Simulation summary

r2SCAN+rVV10 run on Cs2Pt2In (space group Ibam), (110) surface finished: vacuum work function = 1.70 eV
r2SCAN+rVV10 run on TaSe2 (space group P-62c) finished: sliding energy barrier = 0.25 meV/Å², sliding barrier ΔE_slide (larger value if there are two inequivalent gaps) = 0.25 meV/Å²
r2SCAN run on Ba3 O12 Sr1 Ti4 (space group I4mm, No. 107), (211) facet (remark: may be polar) finished: surface energy per unit area = 2.02 J/m2
r2SCAN run on NaMgSCl (space group Pnma), (001) surface finished: surface energy per unit area = 0.38 J/m2
r2SCAN+rVV10 run on Hg1 S1 Se3 Zn3 (space group Cm, No. 8) finished: formation enthalpy = -0.69 eV per atom
the study of a defect (r2SCAN+rVV10, against HSE06's band edges) run on Al1 Cu4 Ga3 Te8 (space group P-4m2, No. 115), point defect H_i finished: defect formation energy (DFE) with EF at the center of the band gap, under defect-favoring growth conditions = 1.86 eV
r2SCAN+rVV10 run on RuSn2H6 (space group Fm-3m), (311) surface finished: surface energy per unit area = 0.05 J/m2
HSE06 run on Ag1 Al1 S6 Te2 Zn6 (space group Cm, No. 8) finished: calculated band gap Eg = 2.03 eV
r2SCAN run on Co1 Ge2 Pt1 (space group Pmn21, No. 31) finished: largest atomic magnetic moment = 0.82 μB, magnetization = 0.00 T, absolute spin polarisation at the Fermi level = 0.00 %, energy advantage of parallel spin alignment over the best alternative arrangement = -19 meV per magnetic atom
r2SCAN run on Zr3As3Te (space group I-43m) finished: D_calc = 6.37 g/cc, formation energy ΔEcp relative to the most competing phases = 40 meV atom⁻¹, cohesive energy per atom = 5.15 eV per atom, DOS at the Fermi level = 0.38 per eV per atom
G0W0@r2SCAN (with r2SCAN's spin-orbit coupling added) run on half-Heusler ScNiSb finished: calculated minimum direct band gap (G0W0+SOC) = 1.63 eV, calculated difference between the direct and fundamental band gaps (G0W0+SOC) = 0.92 eV
r2SCANh run on La9 O21 Po1 Ta2 (space group P1, No. 1) finished: formation energy ΔEcp relative to the most competing phases = 8 meV atom⁻¹
r2SCAN+U+rVV10 run on Co4(HPO2Cl)(H2PO2)3Cl4·4H2O (space group P1, No. 1) finished: mean atomic volume = 12.1 Å^3/atom
HSE06 run on Al6 Ni1 O12 Ti1 (space group R3c, No. 161) finished: calculated band gap Eg = 4.27 eV
r2SCAN run on Ni2 Pd4 Sb2 Zn5 (space group R-3m, No. 166) finished: calculated band gap Eg = 0.00 eV
r2SCAN run on Ag1 Cu2 Nb1 Te4 (space group P-42m, No. 111) finished: formation enthalpy = -0.35 eV per atom